Simulation summary

| crystal | case | method | remark | result |
|---|---|---|---|---|
| Ga vacancy with added 3 H near the interface of amorphous SiO2 on amorphous InGaZnO4 (model 2) | 2.4 Å deep in a-InGaZnO4, measured from interface 1 | TASK | one site in one model; the glass itself may hold the carrier; includes a wider rearrangement of the stack; an unsure charge correction; the same calculation in HSE06 missed its lab check | transition level above valence band of amorphous InGaZnO4 (+4/0) 0.14 eV |
| O-vacancy defect near the interface of an amorphous HfO2 film on amorphous InGaZnO4 | layer: amorphous InGaZnO4, distance from interface 2: 0.9 Å, bonded atoms: 2 Ga + 1 Hf | r²SCAN | one site in one model; one charge is only metastable; a nearby site is lower; a lower state of another sort isn't counted; a lower structure may be missing; the same calculation in HSE06 missed its lab check | transition level above valence band of amorphous InGaZnO4 (+2/0) 2.66 eV |
| an O vacancy with 2 N in place of 2 O beside it near the interface of amorphous Al2O3 on amorphous InGaZnO4 | 1.2 Å into the amorphous Al2O3 from interface 1 | r²SCAN | one site in one model; one charge is only metastable; the glass itself may hold the carrier; the defect moves or rebonds away from this site; includes a wider rearrangement of the stack; an unsure charge correction; the same calculation in HSE06 missed its lab check | transition level above valence band of amorphous InGaZnO4 (+4/+3) 0.03 eV |